Computed values

When cubic BaHF [F4̄3m, cubic] is calculated with PBEsol, the E_f is -2.17 eV atom⁻¹.
When rhombohedral Li₄Au₂GePb [R3m, rhombohedral] is calculated with r²SCAN (remark: doubtful: it includes the strain energy of another functional's geometry), the E_f is -0.46 eV atom⁻¹.
We ran optB88-vdW on Hf4Pt3NiGe4 [R3m] (remark: doubtful: it includes the strain energy of another functional's geometry) and found that its E_f is -0.89 eV atom⁻¹.
When trigonal Pb₂CGe [P3m1, trigonal] is calculated with r²SCAN (remark: doubtful: it includes the strain energy of another functional's geometry), the E_f is 0.97 eV atom⁻¹.
We ran PBE on orthorhombic GaAl₂PAs₂ [Imm2, orthorhombic] and found that its E_f is -0.47 eV atom⁻¹.
We ran r²SCAN on tetragonal W₂Si₃C₅ [I4̄m2, tetragonal] and found that its E_f is 0.12 eV atom⁻¹.
When orthorhombic InGaAsBi [Pmm2, orthorhombic] is calculated with r²SCAN (remark: doubtful: it includes the strain energy of another functional's geometry), the E_f is -0.17 eV atom⁻¹.
When rhombohedral PbSiAs₂ [R3m, rhombohedral] is calculated with PET-OMat-S (machine-learned potential) (remark: doubtful: it includes the strain energy of another functional's geometry), the E_f is 0.09 eV atom⁻¹.
We ran PBEsol on monoclinic ordered GaP₀.₇₅As₀.₂₅ [Cm, monoclinic] and found that its E_f is -0.38 eV atom⁻¹.
We ran r²SCAN on TiWRu2 [P4/mmm] and found that its E_f is -0.30 eV atom⁻¹.
We ran SCAN on orthorhombic Bi₂PbTiO₆ [Pmm2, orthorhombic] and found that its E_f is -1.75 eV atom⁻¹.
We ran PBE on orthorhombic Rb₂Pd₃Se₄ [Fddd, orthorhombic] and found that its E_f is -0.73 eV atom⁻¹.
When monoclinic Au₇Cu₃ [C2, monoclinic] is calculated with r²SCAN (remark: doubtful: it includes the strain energy of another functional's geometry), the E_f is 0.03 eV atom⁻¹.
We ran r²SCAN on hexagonal Ca₂Y₂CSb₂ [P6̄m2, hexagonal] (remark: doubtful: it includes the strain energy of another functional's geometry) and found that its E_f is -0.64 eV atom⁻¹.
We ran PET-OMAD-S (machine-learned potential) on monoclinic Ta₂Nb₂AsN₃ [C2, monoclinic] and found that its E_f is -0.78 eV atom⁻¹.
When monoclinic GaGeSiO₆ [P2, monoclinic] is calculated with PBE+D3(BJ), the E_f is -1.66 eV atom⁻¹.